Calculated properties

amorphous SiO2 with 4.1 OH/nm², band of the bend of OH bonded to Si (the lower in wavenumber of 2 such; 4 modes per cell) at the reacting site before the step O-H* + SiMe3Cl → O-SiMe3* + HCl, simulation cell of 1.5 nm² by DFT-PBEsol (remark: not checked against measurements; one small patch, and a learned potential made the glass) => absolute IR intensity A per cell (E-field perpendicular to the surface) 72 km/mol